Computed values

Ti4CoAl3 (space group Cm), (010) surface, 4.5 Å film
functional: LDA
DOS within ~0.2 eV of E_F: 1.421 states/eV per atom
spin polarization around the Fermi energy: -0.91 %
largest atomic spin magnetic moment: 0.847 Bohr magnetons